Calculated properties

ScAl2Ge (space group P4/mmm) by r2SCAN meta-GGA => abs. cross section per particle volume (small sphere in water, 400–700 nm) 12 μm²/μm³, abs. cross section per particle volume (small sphere in water, 700–1350 nm) 3.7 μm²/μm³
Ag4 Au1 Sr1 (space group F-43m) by r2SCAN meta-GGA => abs. cross section per particle volume (small sphere in water, 400–700 nm) 33 μm²/μm³, abs. cross section per particle volume (small sphere in water, 700–1350 nm) 4.5 μm²/μm³
Ag1 Ba1 Bi2 (space group P4/nmm) by r2SCAN+rVV10 => abs. cross section per particle volume (small sphere in water, 400–700 nm) 22 μm²/μm³, abs. cross section per particle volume (small sphere in water, 700–1350 nm) 7.2 μm²/μm³
PdCu3Zn4 (space group I4/mmm) by r2SCAN meta-GGA => abs. cross section per particle volume (small sphere in water, 400–700 nm) 29 μm²/μm³, abs. cross section per particle volume (small sphere in water, 700–1350 nm) 0.86 μm²/μm³
elemental phosphorus (space group Imma) by r2SCAN meta-GGA => abs. cross section per particle volume (small sphere in water, 400–700 nm) 6.2 μm²/μm³, abs. cross section per particle volume (small sphere in water, 700–1350 nm) 1.8 μm²/μm³
Sc5Ir6In (space group Immm) by r2SCAN meta-GGA => abs. cross section per particle volume (small sphere in water, 400–700 nm) 20 μm²/μm³, abs. cross section per particle volume (small sphere in water, 700–1350 nm) 4.3 μm²/μm³
Pd2 Rh1 Sb1 (space group F-43m) by r2SCAN meta-GGA => abs. cross section per particle volume (small sphere in water, 400–700 nm) 23 μm²/μm³, abs. cross section per particle volume (small sphere in water, 700–1350 nm) 5.7 μm²/μm³
Ag1 Hf4 Ir1 (space group P4/mmm) by r2SCAN meta-GGA => abs. cross section per particle volume (small sphere in water, 400–700 nm) 13 μm²/μm³, abs. cross section per particle volume (small sphere in water, 700–1350 nm) 5.4 μm²/μm³
Hg5 Se1 Te4 (space group R3m) by r2SCAN+rVV10 => abs. cross section per particle volume (small sphere in water, 400–700 nm) 13 μm²/μm³, abs. cross section per particle volume (small sphere in water, 700–1350 nm) 2.7 μm²/μm³
Ir5 Mg6 Zn1 (space group Cmmm) by r2SCAN meta-GGA => abs. cross section per particle volume (small sphere in water, 400–700 nm) 22 μm²/μm³, abs. cross section per particle volume (small sphere in water, 700–1350 nm) 4.0 μm²/μm³
ZrTaNb (space group I4mm) by r2SCAN meta-GGA => abs. cross section per particle volume (small sphere in water, 400–700 nm) 16 μm²/μm³, abs. cross section per particle volume (small sphere in water, 700–1350 nm) 4.0 μm²/μm³
Au1 Ru5 Y6 (space group Immm) by r2SCAN meta-GGA => abs. cross section per particle volume (small sphere in water, 400–700 nm) 20 μm²/μm³, abs. cross section per particle volume (small sphere in water, 700–1350 nm) 6.1 μm²/μm³
NiPdCu6 (space group P4/mmm) by r2SCAN meta-GGA => abs. cross section per particle volume (small sphere in water, 400–700 nm) 20 μm²/μm³, abs. cross section per particle volume (small sphere in water, 700–1350 nm) 4.4 μm²/μm³
MgInSi (space group P21/m) by r2SCAN meta-GGA => abs. cross section per particle volume (small sphere in water, 400–700 nm) 12 μm²/μm³, abs. cross section per particle volume (small sphere in water, 700–1350 nm) 4.3 μm²/μm³
Ca2Rh2O7 (space group Fd-3m) by r2SCAN meta-GGA => abs. cross section per particle volume (small sphere in water, 400–700 nm) 11 μm²/μm³, abs. cross section per particle volume (small sphere in water, 700–1350 nm) 20 μm²/μm³
Zr4Co3In16 (space group P4/mmm) by r2SCAN meta-GGA => abs. cross section per particle volume (small sphere in water, 400–700 nm) 11 μm²/μm³, abs. cross section per particle volume (small sphere in water, 700–1350 nm) 4.7 μm²/μm³